{"formula": "bare Pnma-NiSi(010) (shortest cell edge along b)", "case": "surface Ni atom (bonded to 4 Si, and to 2 Si of the adsorbate; 0.2 Å above the adsorbate-free surface's top heavy atom) beside reacted Si2H6 (split into H4Si2 (on Ni) and 2 × H (on Si)), 0.89 nm⁻² coverage", "xc": "r2SCAN+rVV10", "remark": "the thin slab distorts; the surface is metastable, as it has a lower form; other products may be lower", "shortest Ni–Si bond length [Å]": 2.26, "distance from Ni to its farthest bonded Si neighbor [Å]": 2.43, "shortest Ni–Si_ads bond distance [Å]": 2.26, "largest Ni(surface)–Si(adsorbate) bond distance [Å]": 2.27}